Q: What does PET-OMat-S (machine-learned potential) give for ordered In0.2Ga0.8P (space group R3m, No. 160)?
A: The elastic stiffness c44 is 39.21 GPa, the isotropic Poisson ratio (VRH) is 0.245, the empirically estimated Vickers hardness is 6.613 GPa, the polycrystalline longitudinal elastic wave velocity vl is 5.590 km/s, the aggregate shear-wave velocity VS is 3.249 km/s and the ΘD (elastic) is 383.3 K.

Task: estimate the PET-MAD-S 1.6 (machine-learned potential) result for the Mg-La-Ag-Cu compound MgLaAg2Cu2 (space group P-3m1, No. 164).
Answer: elastic stiffness c44 22.10 GPa, isotropic Poisson ratio (VRH) 0.355, polycrystalline longitudinal elastic wave velocity vl 3.844 km/s, aggregate shear-wave velocity VS 1.823 km/s and ΘD (elastic) 226.7 K

Task: estimate the MACE-MPA-0 (machine-learned potential) result for InCoF6 (space group R-3).
Answer: elastic stiffness c44 34.13 GPa, isotropic Poisson ratio (VRH) 0.032, polycrystalline longitudinal elastic wave velocity vl 3.756 km/s, aggregate shear-wave velocity VS 2.611 km/s and ΘD (elastic) 340.5 K

Task: estimate the SevenNet-l3i5 (machine-learned potential) result for the Sr-Rh-Ga compound SrRhGa3 (space group I4mm, No. 107).
Answer: elastic stiffness c44 16.27 GPa, isotropic Poisson ratio (VRH) 0.394, polycrystalline longitudinal elastic wave velocity vl 3.623 km/s, aggregate shear-wave velocity VS 1.516 km/s and ΘD (elastic) 184.5 K

Task: estimate the HSE06 result for the Pd-Cu-Mg compound PdCuMg2 (space group P4/mmm, No. 123).
Answer: elastic stiffness c44 56.24 GPa, isotropic Poisson ratio (VRH) 0.322, polycrystalline longitudinal elastic wave velocity vl 4.686 km/s, aggregate shear-wave velocity VS 2.402 km/s and ΘD (elastic) 318.9 K

Task: estimate the SevenNet-0 (machine-learned potential) result for Ni3In2Bi (space group P-6m2).
Answer: elastic stiffness c44 22.86 GPa, isotropic Poisson ratio (VRH) 0.392, polycrystalline longitudinal elastic wave velocity vl 3.921 km/s, aggregate shear-wave velocity VS 1.655 km/s and ΘD (elastic) 211.3 K

Q: What does MACE-MPA-0 (machine-learned potential) give for Cu2In2Ni2TiZr (space group P-4m2, No. 115)?
A: The elastic stiffness c44 is 83.47 GPa, the isotropic Poisson ratio (VRH) is 0.316, the polycrystalline longitudinal elastic wave velocity vl is 5.000 km/s, the aggregate shear-wave velocity VS is 2.595 km/s and the ΘD (elastic) is 346.6 K.

Task: estimate the PET-OMat-S (machine-learned potential) result for Zr2Pt2GeSi (space group R3m).
Answer: elastic stiffness c44 56.79 GPa, isotropic Poisson ratio (VRH) 0.321, polycrystalline longitudinal elastic wave velocity vl 4.944 km/s, aggregate shear-wave velocity VS 2.540 km/s and ΘD (elastic) 314.5 K

Q: What does PET-OMat-S (machine-learned potential) give for HgS3Se3Zn5 (space group P3m1, No. 156)?
A: The elastic stiffness c44 is 23.61 GPa, the isotropic Poisson ratio (VRH) is 0.300, the polycrystalline longitudinal elastic wave velocity vl is 4.244 km/s, the aggregate shear-wave velocity VS is 2.266 km/s and the ΘD (elastic) is 265.1 K.

Q: What does PBEsol give for BaNiO6RhSr (space group F-43m, No. 216)?
A: The elastic stiffness c44 is 85.58 GPa, the maximum spin magnetic moment on a single atom is 1.303 μ_B, the isotropic Poisson ratio (VRH) is 0.303, the polycrystalline longitudinal elastic wave velocity vl is 5.822 km/s, the aggregate shear-wave velocity VS is 3.093 km/s and the ΘD (elastic) is 449.9 K.

Task: estimate the SOGGA result for the lead aluminum niobium oxide Pb2AlNbO6 (space group Fm-3m, No. 225).
Answer: elastic stiffness c44 108.1 GPa, isotropic Poisson ratio (VRH) 0.280, polycrystalline longitudinal elastic wave velocity vl 6.004 km/s, aggregate shear-wave velocity VS 3.321 km/s and ΘD (elastic) 482.6 K

Q: What does r2SCAN give for MgSc3Co2 (space group P4/mmm)?
A: The elastic stiffness c44 is 59.05 GPa, the maximum spin magnetic moment on a single atom is 1.276 μ_B, the isotropic Poisson ratio (VRH) is 0.228, the polycrystalline longitudinal elastic wave velocity vl is 5.694 km/s, the aggregate shear-wave velocity VS is 3.379 km/s and the ΘD (elastic) is 422.5 K.